{"compound": "Ta₂La₃N₃O₄", "space_group": "I4̄m2, #119", "system": "-0.75% axial strain in the [110] direction", "method": "DFT (PBEsol)", "calculated band gap [eV]": 0.00}
{"compound": "AlB2-type Ga₂Ca", "space_group": "P6/mmm, #191", "method": "TPSS", "mean density of states in a window of roughly ±0.2 eV centred on E_F [states/eV per atom]": 0.470, "mean Fermi velocity ⟨v_F⟩ [10⁵ m/s]": 5.818}
{"compound": "ZnCdSe₂", "space_group": "Cm, #8", "method": "DFT (PBEsol)", "lattice parameter a [Å]": 15.30, "lattice parameter b [Å]": 4.128, "unit-cell edge length c [Å]": 7.200, "D_calc [g cm⁻³]": 5.529, "average distance from each atom to its closest neighbor [Å]": 2.493, "lattice angle β of the conventional cell [degrees]": 117.5}
{"compound": "Bi₃SbTe₆", "system": "atomically thin sheet", "method": "HSE06@PBE", "ionization potential [eV]": 5.53}